Calculated properties

* cubic Li2ZnAl intermetallic (space group No. 225): PET-MAD-S 1.6 (machine-learned potential) formation energy from the elements -0.10 eV per atom
* orthorhombic Pt2SnSi (platinum tin silicide) (space group No. 31): PET-OMAD-S (machine-learned potential) lowest zone-center optical phonon frequency (negative if imaginary) 51.73 1/cm